| Crystal | Space group | Method | Remark | Energy of mixing from NbSe2 and NbS2 in the R3m structure [meV/atom] |
|---|---|---|---|---|
| rhombohedral Nb4Se7S | R3m, no. 160 | r²SCAN+D3(BJ) | doubtful: the cell and its end members may not have kept one structure | -5.748 |